| crystal | system | functional | remark | result |
|---|---|---|---|---|
| clean Ru(0001) | reaction Ru(tmm)(CO)3 → Ru(tmm)(CO)2* + CO* (Ru(tmm)(CO)3 = tricarbonyl(trimethylenemethane)ruthenium) at a full inhibitor layer of acetylacetone (enol) (bound by Hacac → C5H7O2* + ½ H2; 2.5 per nm²), less one molecule per cell,, in-plane cell area 1.57 nm² | optB88-vdW//r²SCAN+rVV10 | not checked against measurements | reaction energy before product desorption, relative to the separated reactants -2.17 eV |
| WCl6* + Al* → WCl5* + AlCl* on W(110) | - | r²SCAN+rVV10//rev-vdW-DF2 | this method puts whole depositions too far uphill | reaction energy for separately adsorbed reactants and products -3.92 eV |
| Cu(111): CuO(acac)* -> CuO* + acac* | acac: acetylacetonate | optB88-vdW//rev-vdW-DF2 | this method puts whole depositions too far uphill | reaction energy for separately adsorbed reactants and products 0.86 eV |
| H/Ge(110) surface, H-covered everywhere but the reaction site | reaction SiH2(g) → SiH2* (addition to dangling bonds; the Si atom bridges the two sites) at two bonded surface atoms (bare Ge and bare Ge), in-plane supercell area 1.36 nm² | HSE06-D3(BJ)//r²SCAN+rVV10 with a CCSD(T) cluster correction | not checked against measurements; a structure isn't fully relaxed | E(product) − E(separated reactants) -2.68 eV |
| reaction cyclo[CH(SiI2)CHCHCHCH]* → cyclo[CH(SiI)CHCHCHCH]* + I* on Si-terminated hexagonal MoSi2(10-11) | - | rev-vdW-DF2 | not checked against measurements; the surface itself rearranges | reaction energy for separately adsorbed reactants and products -1.09 eV |
| dissociation of adsorbed CH3C(C)CH into adsorbed CH3C(C)C and H on Rh(111) | - | RPBE//rev-vdW-DF2 | not checked against measurements | reaction energy for separately adsorbed reactants and products 0.26 eV |
| surface step Al(Me-amd)I2* → AlI2* + Me-amd* on the Al/Ir-terminated IrAl(110) surface | Me-amd: N,N'-dimethylacetamidinate | rev-vdW-DF2 | this method puts whole depositions too far uphill; an adsorbate has partly split | reaction energy for separately adsorbed reactants and products 0.23 eV |
| dissociation of adsorbed BCl3 into adsorbed BCl2 and Cl on Mo(110) | - | rev-vdW-DF2 | not checked against measurements | reaction energy for separately adsorbed reactants and products -0.98 eV |
| amorphous HfO2 with 6.7 OH per 100 Å² of surface | reaction O-[C6H11]* + Hf(NMe2)4 → O-Hf(NMe2)3* + [C6H11]NMe2 (Hf(NMe2)4 = tetrakis(dimethylamido)hafnium) at a full inhibitor layer of 3-hexyne (bound by hexyne + H* → C6H11*; 2.5 per nm²), less one molecule per cell,, in-plane cell area 1.19 nm² | HSE06-D3(BJ)//r²SCAN+rVV10 | not checked against measurements; one patch of a glass that a learned potential made | reaction energy before product desorption, relative to the separated reactants -1.55 eV |
| the reaction Al(N(CH3)2)3Br* → Al(N(CH3)2)3* + Br* on Al/Sc-terminated Al3Sc(111) | - | rev-vdW-DF2 | this method puts whole depositions too far uphill | reaction energy for separately adsorbed reactants and products -0.13 eV |
| reaction Ir(EtCp)* + O* → Ir* + cyclo[C(CH2CH3)(O)CHCHCHCH]* on Ir(211) | - | rev-vdW-DF2 | this method puts whole depositions too far uphill | reaction energy for separately adsorbed reactants and products 0.98 eV |
| SiH2OCH(CH2N(CH3)2)(CH3)* → SiHOCH(CH2N(CH3)2)(CH3)* + H* on the Si-terminated NiSi2(111) surface | - | rev-vdW-DF2 | not checked against measurements | reaction energy for separately adsorbed reactants and products 0.28 eV |
| the reaction Co(iPr-amd)2* + O* → Co(CH3CH(CH2)NC(CH3)NCH(CH3)CH3)(iPr-amd)* + OH* on Co(0001) | iPr-amd: N,N'-diisopropylacetamidinate | RPBE//rev-vdW-DF2 | this method puts whole depositions too far uphill | reaction energy for separately adsorbed reactants and products 0.47 eV |
| amorphous RuO2 film on Ru(0001) bearing 3.8 OH/nm² (model of the native oxide on Ru) | reaction O-H* + Ru(EtCp)2 → O-Ru(EtCp)* + EtCpH (Ru(EtCp)2 = bis(ethylcyclopentadienyl)ruthenium) at a full inhibitor layer of (dimethylamino)trimethylsilane (bound by SiMe3(NMe2) + H* → SiC3H9* + C2H7N; 2.5 per nm²), less one molecule per cell,, in-plane cell area 1.57 nm² | rev-vdW-DF2//r²SCAN+rVV10 | not checked against measurements; its electronic state is in doubt; one patch of a glass that a learned potential made; the separated products may be too high | energy of the separated products relative to the separated reactants 0.79 eV |
| clean Pt(111) | reaction MoO2Cl2 → MoOCl2* + O* (dissociative adsorption), in-plane supercell area 1.07 nm² | r²SCAN+rVV10 | not checked against measurements; its electronic state is in doubt; other bonds change too | E(product) − E(separated reactants) -0.86 eV |
| amorphous SiO2 with 4.1 OH per 100 Å² of surface | reaction O-H* + SiMe2(nOct)(NMe2) → O-SiMe2(nOct)* + HNMe2 (SiMe2(nOct)(NMe2) = (dimethylamino)dimethyl(octyl)silane), in-plane cell area 2.90 nm² | optB88-vdW//r²SCAN+rVV10 | not checked against measurements; one patch of a glass that a learned potential made; the gaseous product is hardly bound there; the slab has a lower form | reaction energy before product desorption, relative to the separated reactants -1.03 eV |